Within r²SCAN, ZrTiGe2O8 in Immm is found to have an avg. distance from Zr to its 6 NNs of 2.066 Å. Within r2SCAN+D3(BJ), monoclinic Zr3S2Se2Te2 in C2/m, No. 12 is found to have an avg. distance from Zr to its 6 NNs of 2.719 Å.